{"formula": "NaLiZnTe2(11-20) surface", "sg": "P3m1, trigonal", "case": "film 6.6 angstroms in thickness", "xc": "optB88-vdW", "ionization potential (IP) [eV]": 5.22}
{"formula": "MgHg2Zn2Se5(100) surface", "sg": "I-4m2, tetragonal", "case": "film 8.3 angstroms in thickness", "xc": "PBEsol+D3(BJ)", "conduction band minimum below the vacuum level [eV]": 4.41}
{"formula": "NiAu5Cu6", "sg": "Cmmm, orthorhombic", "case": "neutral gold vacancy (site 1 of 3), 36-site supercell", "xc": "N12", "electronic density of states near the Fermi level (within about 0.4 eV) [states/eV per atom]": 0.342}
{"formula": "CoPtNi3Al3", "sg": "P4mm, tetragonal", "case": "neutral nickel-on-cobalt antisite, 32-site supercell, all Δμ = 0 relative to the elemental phases", "xc": "AM05", "remark": "doubtful: it includes the strain energy of another functional's geometry", "energy of formation [eV]": -0.06}
{"formula": "Ba5Sr5Mg2", "sg": "C2/m", "case": "neutral Sr vacancy (12-fold site), 36-atom cell, from the pure elements", "xc": "r²SCAN", "energy of formation [eV]": 1.00}
{"formula": "V4C2PS", "sg": "P-6m2, hexagonal", "xc": "HSE", "electronic density of states near the Fermi level (within about 0.2 eV) [states/eV per atom]": 0.399}
{"formula": "ordered Hg0.75Zn0.25S", "sg": "Cm, monoclinic", "xc": "r²SCAN", "calculated Eg (direct) [eV]": 0.287}
{"formula": "AgAsO3(11-20) surface", "sg": "R-3, rhombohedral", "case": "film 9.8 angstroms in thickness", "xc": "HSE", "remark": "doubtful: it includes the strain energy of another functional's geometry", "E_surf [J/m²]": 0.35}
{"formula": "ordered SnS0.2Se0.8(100) surface", "sg": "I4/mmm, tetragonal", "case": "film 8.4 angstroms in thickness", "xc": "HSE", "ionization potential (IP) [eV]": 4.89}
{"formula": "Ni2AuSn", "sg": "I4/mmm", "xc": "GGA-PBEsol", "electronic density of states near the Fermi level (within about 0.4 eV) [states/eV per atom]": 0.566}
{"formula": "BaBr2F8", "sg": "I-4", "case": "O substituting for F (site 2 of 4), 1 in 32", "xc": "r²SCAN", "total spin magnetic moment of the cell [μB]": 1, "largest on-site spin moment [μB]": 0.472}
{"formula": "IrPd3As8", "sg": "R-3, rhombohedral", "xc": "PET-MAD-S 1.6 (machine-learned potential)", "C44 [GPa]": 75.81, "VRH Poisson's ratio": 0.279, "polycrystalline P-wave velocity [km s⁻¹]": 4.974, "aggregate shear-wave velocity VS [km s⁻¹]": 2.756, "elastic Debye temperature θD [K]": 347.3}